Computed values

We ran r2SCAN ΔSCF on HSE06 geometries on a C atom (bonded to 4 Si at 1.85 to 2.15 Å; 3.0 Å from the defect's centre; 3.8 Å into the 4H-SiC from the interface) at a C vacancy (charge -2; 6.9 Å into the 4H-SiC from the interface) in a stack of SiO2 on a 4H-SiC(11-20) substrate (remark: atoms' shifts narrowly missed their lab check; one small model of the interface) and found that its C 1s XPS peak shift toward higher binding energy relative to the mean line inside defect-free 4H-SiC is -1.38 eV.
We ran PBEsol ΔSCF on r2SCAN+rVV10 geometries on a C atom (bonded to H, 2 C and Mo; one of 2 alike) of intact adsorbed Mo(C6H6)2 on O-precovered Ru(0001) (0.25 ML, hcp sites, 2×2) (areal coverage of 0.99 per square nanometer) (remark: not checked against measurements; partly dissociated, with a bond stretched by over 18%; at best metastable, as a reacted form is lower; a bond of the surface opens) and found that its core-level C 1s binding-energy shift (relative to C bonded to H, 2 C and Mo in gaseous Mo(C6H6)2, after adding the adsorbate-free surface's work function) is -0.77 eV.
We ran PBEsol ΔSCF on r2SCAN+rVV10 geometries on a C atom (bonded to 2 H, O and C; one of 4 alike) of intact adsorbed Si(OEt)4 on clean (010) face of orthorhombic NiSi (Pnma, shortest axis b) (areal coverage of 0.44 per square nanometer) (remark: not checked against measurements; the thin slab distorts; the surface is metastable, as it has a lower form) and found that its core-level C 1s binding-energy shift (relative to C bonded to 2 H, O and C in gaseous Si(OEt)4, after adding the adsorbate-free surface's work function) is -0.04 eV.
When a C atom (bonded to 3 H and C; one of 4 alike) of intact adsorbed Ti(OEt)4 on α-cristobalite SiO2(101) with 4.9 single silanols per nm² (coverage 0.61 per nm²) is calculated with PBEsol ΔSCF on r2SCAN+rVV10 geometries (remark: not checked against measurements), the core-level C 1s binding-energy shift (relative to C bonded to 3 H and C in gaseous Ti(OEt)4) is -0.40 eV.
We ran HSE06 ΔSCF on r2SCAN+rVV10 geometries on a C atom (in C3H7AlO; bonded to H, O and 2 C) of the adsorbed product of the step O-H* + O-AlMe(OiPr)* → (O)2Al(OiPr)* + CH4 (earlier: AlMe2(OiPr) monomer binds at O-H and loses Me as CH4) on OH-terminated amorphous InGaZnO4 (6.9 OH nm⁻²) (areal coverage of 0.86 per square nanometer) (remark: not checked against measurements; one small patch, and a learned potential made the glass; the surface is metastable, as it has a lower form; the product may have lower forms) and found that its C 1s binding energy shift relative to C bonded to H, O and 2 C in gas-phase AlMe2(OiPr) is -0.41 eV.
We ran r2SCAN ΔSCF on r2SCAN+rVV10 geometries on a C atom (bonded to 3 F and C; C-F 1.31 to 1.42 Å, C-C 1.55 Å) of intact adsorbed hexafluoroacetylacetone (enol) on fluorinated monoclinic HfO2(001), with 7.6 bridging F per nm² (coverage 0.95 per nm²) (remark: not checked against measurements; one of several forms of this termination; the surface is metastable, as it has a lower form; at best metastable, as a reacted form is lower) and found that its C 1s CLS (reference: C in gas-phase Hhfac, bonded to 3 F and C, heavy-neighbour distances 1.34, 1.34, 1.34, 1.52 Å) is -0.66 eV, its initial-state part of the C 1s shift (relative to C bonded to 3 F and C in gaseous Hhfac, 1.34, 1.34, 1.34 and 1.52 Å from its heavy neighbours) is 0.53 eV and its final-state (screening) part of the C 1s shift (relative to C bonded to 3 F and C in gaseous Hhfac, 1.34, 1.34, 1.34 and 1.52 Å from its heavy neighbours) is -1.19 eV.
When a C atom (in C2H5; bonded to 2 H and C, and to Ti of the surface) of the adsorbed product of the step ZnEt2 → ZnEt* + Et* on clean TiN(100) slab (areal coverage of 0.86 per square nanometer) is calculated with RPBE ΔSCF on r2SCAN+rVV10 geometries (remark: not checked against measurements; the product may have lower forms), the C 1s core-level shift vs. C bonded to 3 H and C in gaseous DEZ (adsorbate-free surface work function added) is -4.48 eV.
We ran HSE06 ΔSCF on r2SCAN+rVV10 geometries on a C atom (in C2H6N; bonded to 3 H and N; one of 2 alike) of the adsorbed product of the step Hf(NMe2)4 → Hf(NMe2)3* + NMe2* on clean InP(110) slab (areal coverage of 0.68 per square nanometer) (remark: not checked against measurements; the product may have lower forms) and found that its C 1s CLS referenced to C bonded to 3 H and N in free Hf(NMe2)4, average of 8 like atoms is -1.39 eV.
When a C atom (bonded to 3 H and Si; one of 3 alike) of intact adsorbed SiMe3(OMe) on bare C54-TiSi2(001) (coverage 0.64 per nm²) is calculated with r2SCAN ΔSCF on r2SCAN+rVV10 geometries (remark: not checked against measurements; the thin slab distorts; the surface is metastable, as it has a lower form; at best metastable, as a reacted form is lower; a bond of the surface opens; the hole is probably overscreened in this small cell), the core-level C 1s binding-energy shift (relative to C bonded to 3 H and Si in gaseous SiMe3(OMe), after adding the adsorbate-free surface's work function) is -1.10 eV and the final-state (screening) part of the C 1s shift (relative to C bonded to 3 H and Si in gaseous SiMe3(OMe), after adding the adsorbate-free surface's work function) is -2.01 eV.
When a C atom (bonded to 3 C) of adsorbed Pt(MeCp)Me3 (with a ligand detached from its metal) on clean AlN(10-10) slab (areal coverage of 1.08 per square nanometer) is calculated with PBEsol ΔSCF on r2SCAN+rVV10 geometries (remark: not checked against measurements; partly dissociated, with a bond stretched by over 18%), the core-level C 1s binding-energy shift (relative to C bonded to 3 C and Pt in gaseous Pt(MeCp)Me3) is -1.10 eV.
We ran PBEsol ΔSCF on r2SCAN+rVV10 geometries on a C atom (bonded to H and 2 C; one of 3 alike) of intact adsorbed benzaldehyde on uncovered (111) face of copper (areal coverage of 1.14 per square nanometer) (remark: not checked against measurements) and found that its core-level C 1s binding-energy shift (relative to C bonded to H and 2 C in gaseous benzaldehyde, a mean over 3 such atoms, after adding the adsorbate-free surface's work function) is -1.50 eV.
When a C atom (bonded to 3 H and O; one of 4 alike) of intact adsorbed Ti(OMe)4 on clean Si-Co-Si trilayer-terminated CoSi2(111) (areal coverage of 0.91 per square nanometer) is calculated with r2SCAN ΔSCF on r2SCAN+rVV10 geometries (remark: not checked against measurements), the core-level C 1s binding-energy shift (relative to C bonded to 3 H and O in gaseous Ti(OMe)4, after adding the adsorbate-free surface's work function) is -0.06 eV, the initial-state part of the C 1s shift (relative to C bonded to 3 H and O in gaseous Ti(OMe)4, after adding the adsorbate-free surface's work function) is 2.14 eV and the final-state (screening) part of the C 1s shift (relative to C bonded to 3 H and O in gaseous Ti(OMe)4, after adding the adsorbate-free surface's work function) is -2.20 eV.
When a C atom (in C8H26HfN4; bonded to 3 H and N; C-N 1.46 Å) of reacted Hf(NMe2)4 (turned into C8H26HfN4 (with H2 from the slab, on O)) on OH-terminated amorphous Ta2O5 (4.7 OH nm⁻²) (areal coverage of 0.79 per square nanometer) is calculated with r2SCAN ΔSCF on r2SCAN+rVV10 geometries (remark: not checked against measurements; one small patch, and a learned potential made the glass; the surface is metastable, as it has a lower form; other products may be lower), the C 1s CLS referenced to C bonded to 3 H and N in free Hf(NMe2)4, average of 8 like atoms is -1.11 eV, the initial-state contribution to the C 1s core-level binding-energy shift relative to C bonded to 3 H and N in gaseous Hf(NMe2)4, averaged over 8 such atoms is 0.10 eV and the ΔEFS(C 1s) vs. ⟨C(3 H, N)⟩ over 8 atoms in Hf(NMe2)4(g) is -1.21 eV.
When a C atom (bonded to H, 2 C and Pt) of intact adsorbed Pt(MeCp)Me3 on uncovered (0001) face of cobalt (areal coverage of 1.19 per square nanometer) is calculated with PBEsol ΔSCF on r2SCAN+rVV10 geometries (remark: not checked against measurements; at best metastable, as a reacted form is lower), the core-level C 1s binding-energy shift (relative to C bonded to H, 2 C and Pt in gaseous Pt(MeCp)Me3, 1.43, 1.43 and 2.33 Å from its heavy neighbours, after adding the adsorbate-free surface's work function) is -0.17 eV.
When a C atom (bonded to H and 2 C; 2.4 Å above the adsorbate-free surface's top heavy atom; one of 2 alike) of intact adsorbed pyridine on (1-102) face of alpha-phase Al2O3, hydroxylated to 4.1 terminally bound and 4.1 bridge-bonded OH per nm² (areal coverage of 0.82 per square nanometer) is calculated with PBEsol ΔSCF on r2SCAN+rVV10 geometries (remark: not checked against measurements), the core-level C 1s binding-energy shift (relative to C bonded to H and 2 C in gaseous pyridine, the lower in binding energy of 2 such) is -0.69 eV.
We ran r2SCAN ΔSCF on r2SCAN+rVV10 geometries on a C atom (in C11H22HfN3; bonded to 2 C and Hf, and to Si of the surface) of reacted HfCp(NMe2)3 (split into C11H22HfN3 (on N and Si) and H (on N)) on pristine (0001) facet of β-phase Si3N4 (areal coverage of 0.67 per square nanometer) (remark: not checked against measurements; the surface is metastable, as it has a lower form; other products may be lower) and found that its ΔEB(C 1s) vs. C bonded to H, 2 C and Hf in HfCp(NMe2)3(g) is -0.27 eV, its initial-state part of the C 1s shift (relative to C bonded to H, 2 C and Hf in gaseous HfCp(NMe2)3) is 1.03 eV and its final-state (screening) contribution to the C 1s core-level binding-energy shift relative to C bonded to H, 2 C and Hf in gaseous HfCp(NMe2)3 is -1.30 eV.
We ran PBEsol ΔSCF on r2SCAN+rVV10 geometries on a C atom (in CH3AlCl; bonded to 3 H and Al) of reacted AlMe2Cl (split into CH3AlCl (on Cu and O) and CH3O (with O from the slab, with no bond to the surface)) on clean Cu2O(111) slab (areal coverage of 0.81 per square nanometer) (remark: not checked against measurements; another termination may be more stable; the surface is metastable, as it has a lower form; other products may be lower) and found that its ΔBE(C 1s) vs. C bonded to 3 H and Al in AlMe2Cl(g) is -0.88 eV.
When a C atom (bonded to H and 2 C, and to Rh of the surface; one of 4 alike) of intact adsorbed RuCp2 on bare Rh(111) (coverage 1.01 per nm²) is calculated with r2SCAN ΔSCF on r2SCAN+rVV10 geometries (remark: not checked against measurements; partly dissociated, with a bond stretched by over 18%; at best metastable, as a reacted form is lower), the vacuum-referenced C 1s binding-energy shift (work function of the adsorbate-free surface added) vs. C bonded to H, 2 C and Ru in gas-phase bis(cyclopentadienyl)ruthenium is -1.27 eV, the initial-state part of the C 1s shift (relative to C bonded to H, 2 C and Ru in gaseous RuCp2, after adding the adsorbate-free surface's work function) is 1.30 eV and the final-state (screening) part of the C 1s shift (relative to C bonded to H, 2 C and Ru in gaseous RuCp2, after adding the adsorbate-free surface's work function) is -2.57 eV.
When a C atom (in C3H9Si; bonded to 3 H and Si; C-Si 1.88 Å) of reacted SiMe3Cl (split into C3H9Si (on O) and Cl (on Y)) on hydroxylated bixbyite Y2O3(111), with 3.1 bridging OH per nm² (coverage 0.52 per nm²) is calculated with HSE06 ΔSCF on r2SCAN+rVV10 geometries (remark: not checked against measurements; other products may be lower), the ΔEB(C 1s) relative to C bound to one Si and 3 H in gaseous (CH3)3SiCl is -1.50 eV.
When a C atom (bonded to 3 H and Si; one of 3 alike) of intact adsorbed SiMe3(NMe2) on uncovered (110) face of tungsten (areal coverage of 0.88 per square nanometer) is calculated with r2SCAN ΔSCF on r2SCAN+rVV10 geometries (remark: not checked against measurements; the hole is probably overscreened in this small cell; a charge-transfer final state, so the main line may lie higher), the core-level C 1s binding-energy shift (relative to C bonded to 3 H and Si in gaseous SiMe3(NMe2), after adding the adsorbate-free surface's work function) is 0.44 eV.
We ran r2SCAN ΔSCF on r2SCAN+rVV10 geometries on a C atom (bonded to 2 O and C) of intact adsorbed EtCOOH on hydroxylated anatase TiO2(001), with 4.7 terminal OH per nm² (coverage 0.78 per nm²) (remark: not checked against measurements; the real surface's full reconstruction is left out; less sure, as electrons probably drifted into a level that the hole pulls down) and found that its C 1s XPS binding-energy shift relative to C bonded to 2 O and C in propionic acid vapor is -0.30 eV and its final-state (screening) part of the C 1s shift (relative to C bonded to 2 O and C in gaseous EtCOOH) is -1.76 eV.
We ran HSE06 ΔSCF on r2SCAN+rVV10 geometries on a C atom (in CH3; bonded to 3 H, and to Zn of the surface) of the adsorbed product of the step AlMe3 → AlMe2* + Me* on ZnO(10-10) (wurtzite, clean surface) (areal coverage of 0.75 per square nanometer) (remark: not checked against measurements; the product may have lower forms) and found that its C 1s core-level shift (CLS) referenced to C coordinated by 3 H and Al in the free AlMe3 molecule is -1.66 eV.
When a C atom (bonded to 3 H and C) of intact adsorbed Pt(MeCp)Me3 on clean GaN(10-10) slab (areal coverage of 1.01 per square nanometer) is calculated with HSE06 ΔSCF on r2SCAN+rVV10 geometries (remark: not checked against measurements; partly dissociated, with a bond stretched by over 18%; at best metastable, as a reacted form is lower), the core-level C 1s binding-energy shift (relative to C bonded to 3 H and C in gaseous Pt(MeCp)Me3) is -0.73 eV.
When a C atom (bonded to 2 F and C, and to O of the surface) of intact adsorbed hexafluorobutadiene on bare, unpassivated (-111) surface of the monoclinic polymorph of ZrO2 (areal coverage of 0.75 per square nanometer) is calculated with PBEsol ΔSCF on r2SCAN+rVV10 geometries (remark: not checked against measurements; at best metastable, as a reacted form is lower), the ΔEB(C 1s) relative to C coordinated by 2 F and one C in C4F6 gas is -0.28 eV.